Simulation summary

| formula | space group | method | result | measured |
|---|---|---|---|---|
| trigonal CdSbAsO6 | P312 | r2SCAN+rVV10 | computed Eg 2.59 eV | - |
| FeCrF6 | P21/c | r2SCAN+U | formation enthalpy -2.83 eV/atom | - |
| V3C2 | Cmcm | r2SCAN meta-GGA | D_calc 6.06 g/cm³; energy above the convex hull of competing phases 27 meV per atom; cohesive energy Ec 6.44 eV/atom; electronic DOS g(EF) 0.45 per eV per atom | - |
| monoclinic Sr2CrWO6 | C2/m | r2SCAN+U | maximum local magnetic moment 2.34 Bohr magnetons; saturation magnetization 0.00 T; ferromagnetic stabilization energy relative to the lowest competing magnetic order -90 meV per magnetic atom | - |
| orthorhombic ZrVW | Imma | DFT (PBE) | K0 179 GPa | - |
| cubic BaTe | F-43m | r2SCAN meta-GGA | D_calc 3.67 g/cm³; cohesive energy Ec 3.95 eV/atom | BaTe (Fm-3m): density 5.13 g/cm³ (298 K), cohesive energy 707 kJ/mol (heats of formation) |
| tetragonal LiMnN | P4/nmm | r2SCAN+rVV10 | D_calc 4.17 g/cm³; energy above the convex hull of competing phases 57 meV per atom; cohesive energy Ec 3.87 eV/atom | - |
| triclinic Lu2Zr3O9 | P1 | HSE06 hybrid DFT | computed Eg 5.65 eV | - |